Simulation summary

Task: estimate the r²SCAN result for Ca₅YMg₆ in Immm.
Answer: wavelength at the reflectance minimum 490 nm and R_min at the reflectivity dip 51 %

Q: What does r²SCAN give for YAu₂ZnGa₂ in P3̄m1?
A: The wavelength at the reflectance minimum is 430 nm and the R_min at the reflectivity dip is 46 %.